magnesium palladium arsenide MgPd$_6$As$_2$ (#12) / r2SCAN / mean Bader charge (Mg) 1.62 e / mean Bader charge (Pd) -0.29 e / mean Bader charge (As) 0.05 e